Computed values

PBEsol predicts that hexagonal SnTiO₄ (space group P6₃) has a volume of 24.8 Å³/atom. PBE predicts that L12 NiPt₃ (space group Pm-3m) has a volume of 14.6 Å³/atom. MACE-MPA-0 (machine-learned potential) gives orthorhombic HfZrTi₂Si₄ (space group Pmm2) (remark: without LO-TO splitting) a highest zone-center phonon frequency of 350 cm-1. rVV10 gives hexagonal Ti₃Co₃GeSi₂ (space group P-6) a formation energy of -0.66 eV/atom. HSE06 predicts that a sheet of Cd2ZnCl6 (+2.4% biaxial strain in its plane) has an ionization energy of 8.82 eV. SCAN predicts that trigonal Al₃BN₄ (space group P3m1) (at 4 GPa) has a theoretical band gap of 5.20 eV. LDA gives alpha-trigermanium tetranitride (+4.5% biaxial strain in the (0001) plane, other dimensions held) a mean distance to the nearest neighbour of 1.875 Å, a shortest distance from Ge to its first shell of neighbours of 1.868 Å and a longest distance from Ge to its first shell of neighbours of 1.902 Å. HSE06 predicts that a 2D sheet of WMoS₄ (-1.5% uniaxial strain along a shortest lattice vector) has a theoretical band gap of 2.30 eV. PBE predicts that monoclinic Pt₄TiSi₃ (space group Pm) (-2.4% biaxial strain in the (010) plane, other dimensions held) has a density of states within about 0.2 eV of the Fermi level of 0.343 states/eV per atom. PBEsol gives InGa3As4 (space group Cm) (Cm order with 46% unlike pairs) a volume of 24.2 Å³/atom. PET-OMat-S (machine-learned potential) predicts that trigonal CsVMo₂O₈ (space group P-3m1) (+4.5% shear strain between [11-20] and [0001]) has an energy relative to the unstrained cell of 1.213 meV/atom and a shear stress of 0.450 GPa. optB88-vdW gives AlB2-type niobium diboride (space group P6/mmm) (-1.2% biaxial strain in the (0001) plane) a density of states within about 0.2 eV of the Fermi level of 0.372 states/eV per atom, a mean Fermi velocity of 7.994 10⁵ m/s, an energy relative to the unstrained cell of 4.074 meV/atom and a mean in-plane stress, positive in tension of -5.279 GPa. r2SCAN gives tetragonal zirconium disulphide (ZrS₂) (space group P4₂/nmc) (remark: doubtful: it includes the strain energy of another functional's geometry) an energy relative to the P21/c structure of 171.1 meV/atom. PBEsol predicts that tetragonal Al₃PAs₂ (space group I-4m2) has a lattice constant a of 3.970 Å, a lattice constant c of 16.80 Å, a density of 3.282 g/cm³ and a mean distance to the nearest neighbour of 2.420 Å. rVV10 predicts that monoclinic MoWTe₄ (space group C2/m) (-1% uniaxial strain along [010]) has a volume of 26.5 Å³/atom. PET-OMat-S (machine-learned potential) predicts that monoclinic SnGe₂Si₃N₈ (space group C2) has a lowest optical phonon at the zone centre (negative if imaginary) of 138.8 cm⁻¹. EAM (force field) gives orthorhombic MgCoAu (space group Amm2) (at 5 GPa) (remark: doubtful: it relaxed to a cell whose proportions differ from the given one's by over 8%) a volume of 15.7 Å³/atom. PET-OMat-S (machine-learned potential) gives tetragonal TaCo₂Ag (space group P4/mmm) (remark: without LO-TO splitting) a highest zone-center phonon frequency of 248 cm-1. PBE predicts that rhombohedral LiNbS₃ (space group R3c) has a theoretical smallest direct gap of 1.007 eV. PBE predicts that orthorhombic Hf₃ZrC₃As (space group Pmmm) has a formation energy of -0.79 eV/atom. r2SCAN predicts that Mg4Sb2BrCl (space group P2/m) (on the lattice of Mg4As2BrCl) has a theoretical band gap of 0.00 eV. PW91 gives hexagonal ZrMoN₂ (space group P-6m2) (at 5 GPa) a density of states within about 0.2 eV of the Fermi level of 0.527 states/eV per atom and a mean Fermi velocity of 2.663 10⁵ m/s. PBE predicts that trigonal InY₂AlN₄ (space group P3m1) has a theoretical band gap of 1.20 eV. r2SCAN gives RbH2PO4 (space group P21/m) an energy relative to the P21/c structure of 3.12 meV/atom.